(121) perovskite GdCrO3 surface
functional: DFT (r2SCAN)
ionization potential: 5.06 eV

(010) CaZn3O4 surface (Cm, monoclinic)
functional: DFT (r2SCAN)
ionization potential: 4.94 eV

(010) Bi2O2S surface (Pnnm, orthorhombic)
functional: DFT (r2SCAN)
ionization potential: 5.68 eV

(121) orthorhombic perovskite CaMnO3 surface
functional: r2SCAN+U
ionization potential: 6.64 eV

(0001) GaSiS3 surface (P-31m, trigonal)
functional: r2SCAN+rVV10
ionization potential: 6.32 eV

(010) ordered HgTe0.5S0.5 surface (Cm, monoclinic)
functional: r2SCAN+rVV10
ionization potential: 5.40 eV

(100) Ba4CaCrSi8B4O28 surface (Fmm2, orthorhombic)
functional: DFT (r2SCAN)
ionization potential: 5.75 eV

MnAl2Si (P42nm), (100) surface, no spin
functional: DFT (r2SCAN)
ionization potential: 4.25 eV